At the PET-OMat-S (machine-learned potential) level, Ti3MnFe2 in P4/mmm (at 8 GPa) (remark: without LO-TO splitting) shows a top zone-centre optical mode of 380 1/cm. At the r²SCAN level, Sr2AsI in R-3m (remark: without LO-TO splitting) shows a top zone-centre optical mode of 153 1/cm. At the PET-OMAD-S (machine-learned potential) level, Ge13C in I-4m2 (under biaxial strain of -1% in the (001) plane) (remark: without LO-TO splitting) shows a top zone-centre optical mode of 488 1/cm. According to HISS, Sn2AuInNi2 in P-4m2 (remark: without LO-TO splitting) has a top zone-centre optical mode of 220 1/cm.